Calculated properties

At the rev-vdW-DF2 level, the sublimation 1/4 Zn4(C5H9O)4(Et)4(s) → ZnC7H14O(g) (C5H9O has SMILES [O-]CC1CCC1) (molecular crystal in the I41/a structure, primitive cell of 2 formula units) (remark: this method missed its lab check on differences between like compounds; probably too high, as the crystal has no thermal expansion or disorder) shows a molar entropy of sublimation at T = 298 K and p = 1 bar of 239 J/(mol K).
According to rev-vdW-DF2, solid Gd(C12H22NO2)3 (C12H22NO2 has SMILES CCC(C=C([O-])C(C)(C)C)=NCCOC) (hypothetical molecular crystal isostructural with its neodymium counterpart, space group P-1, 2 formula units per primitive cell) (remark: this method missed its lab check on differences between like compounds; probably too high, as the crystal has no thermal expansion or disorder) has a molar entropy of sublimation at T = 298 K and p = 1 bar of 280 J/(mol K).
According to rev-vdW-DF2, solid C3H6AsN (SMILES C[As](C)C#N) (molecular crystal in the P-1 structure, primitive cell of 2 formula units) (remark: this method missed its lab check on differences between like compounds; probably too high, as the crystal has no thermal expansion or disorder; the crystal's vibrations may need more k-points) has a molar entropy of sublimation at T = 298 K and p = 1 bar of 184 J/(mol K).